First-principles data

SrGa2ZrO6 (R32) / DFT-PBE (remark: doubtful: it includes the strain energy of another functional's geometry) / ΔH_f: -2.33 eV per atom
SnGe2S3 (P3m1) / DFT (LDA) / ΔH_f: -0.38 eV per atom
CeNi4Ge (Cmmm) / rSCAN (remark: doubtful: it includes the strain energy of another functional's geometry) / ΔH_f: -0.46 eV per atom
NbP (P63/mmc), started as NiAs type / DFT (LDA) / ΔH_f: -1.03 eV per atom